With HSE06 on r²SCAN geometries, we obtain for an O atom (bonded to 1 Ga and 3 Zn; 3.11 Å from the defect) at interstitial H (charge -1; as H on metal; nearest metals Zn at 1.7 Å, Zn at 1.9 Å, Zn at 2.0 Å, Zn at 3.1 Å and Zn at 3.4 Å) in amorphous In-Ga-Zn oxide (In:Ga:Zn = 1:3:6) (remark: such values missed their lab check; a learned potential made the glass; usually not the lowest form at this charge; includes a lasting rearrangement of the glass) a C_Q(¹⁷O) of -4.28 MHz.